First-principles data

pristine AlN(10-10), etch step *Al + *NH2 + HF(g) → *Al-F + NH3(g) (HF turning NH2 into NH3; once the site has reacted with 2 HF), in-plane cell area of 0.93 nm²; RPBE//r2SCAN+rVV10 (remark: not checked against measurements); reactant adsorption energy (negative if bound) -0.75 eV; E(separated products) − E(separated reactants) -0.95 eV